Simulation summary

At the r2SCAN level, filled skutterudite Ru4SrSb12 (r2SCAN-relaxed structure) shows a ⟨vF⟩ of 2.98 ×10⁵ m/s.
At the r2SCAN with semicore states level, a Ga atom (bonded to 4 O at 1.83 to 1.88 Å) in underdense amorphous InGaZnO4 of density 4.75 g/cm³ (non-defective cell, melt-quench realization 1) (remark: such values missed their lab check; a learned potential made the glass) shows a ⁷¹Ga quadrupole coupling C_Q (eQV_zz/h) of -15.2 MHz.
At the r2SCAN level, C on Si's site next to O on N's site in beta-Si3N4 (P63/m) (charge +1, Cs symmetry, atom: the defect's O, with 2 Si as neighbours) shows a Si–O–Si bond angle of 131 °.
At the HSE06 level, a copper-on-indium substitution in indium(III) nitride (InN) (remark: an unsure finite-size correction; less sure for a partly filled d or f shell; this method missed its lab check) shows a charge-state transition level (0/2+) referenced to the VBM of 0.65 eV and a charge-state transition level (0/2+) under the CBM of 0.03 eV.
At the HISS level, oxygen vacancy near the a-SiO2/a-InGaZnO4 interface (model 2) (6.4 Å into the amorphous InGaZnO4 from interface 2, total charge +1, reaction: H in the O vacancy → the vacancy + H on a nearby anion) (remark: one path at one site in one model; not checked against measurements) shows a barrier for the forward reaction of 2.18 eV, a reverse activation energy of 1.57 eV and a reaction energy, ΔE of 0.61 eV.
At the vdW-DF2 level, SiCl4 adsorbed on bare Ti(0001) (coverage 0.84 per nm², reacted: split into Si (on Ti) and 4 × Cl (on Ti), 4 Si-Cl bonds opened) (remark: the same calculation in r2SCAN+rVV10 missed its lab check; other products may be lower) shows an adsorption energy of the reacted state relative to the gas-phase molecule (negative if exothermic) of -8.41 eV.
According to r2SCAN-D4//ωB97X-D3(BJ), the gas-phase ion-pair formation e⁻ + Ge(vinyl)3 → Ge(vinyl)2⁺ + C2H3⁻ + e⁻ (remark: not checked against measurements) has a 0 K thermochemical threshold energy of 9.56 eV.
At the r2SCAN + transition-state theory level, oxygen vacancy in amorphous Ga2O3 (sample #6, 180 atoms) (remark: a learned potential made the glass; not checked against measurements; corrected for the glass's own relaxation) shows a lg(D / cm² s⁻¹) at 100 °C, Fermi level at EC, with trapping at charge 0 of -26.3, a lg(D / cm² s⁻¹) at 200 °C, Fermi level at EC, with trapping at charge 0 of -21.0, a lg(D / cm² s⁻¹) at 300 °C, Fermi level at EC, with trapping at charge 0 of -17.6 and a lg(D / cm² s⁻¹) at 400 °C, Fermi level at EC, with trapping at charge 0 of -15.2.
At the PBEsol ΔSCF on HSE06 geometries level, an O atom (bonded to 2 Si at 1.62 to 1.64 Å with an angle of 130°; 5.7 Å into the amorphous SiO2 from the interface) in a stack of amorphous Y2O3 on amorphous SiO2 (remark: atoms' shifts narrowly missed their lab check; one small model of the interface; includes this model's interface dipole) shows an O 1s binding energy shift relative to the average inside the amorphous Y2O3 of 3.15 eV, an initial-state O 1s core-level shift with respect to the average line position inside the a-Y2O3 of 1.43 eV and a final-state contribution to the O 1s core-level shift relative to the mean line inside the amorphous Y2O3 of 1.72 eV.
At the PBE0-D3(BJ)//ωB97X-D3(BJ) level, gaseous VI (name: vanadium monoiodide) (remark: not checked against measurements; a ground state's spin is unsure; probably a little low, as the bonds to iodine come out too short) shows a vertical detachment energy of the anion of 1.10 eV.
According to rev-vdW-DF2, CHNH(a) → CH(a) + NH(a) at the Si-terminated TaSi2(10-12) surface (remark: not checked against measurements; the surface itself rearranges) has a ΔrE for separately adsorbed species of -1.24 eV.
At the RPBE//rev-vdW-DF2 level, the reaction MoH2Cp2* → MoHCp2* + H* on Si-terminated hexagonal MoSi2(10-11) shows a barrier height from the adsorbed reactant to the transition state of 0.30 eV and an apparent activation energy relative to the gas-phase reactant of 0.33 eV.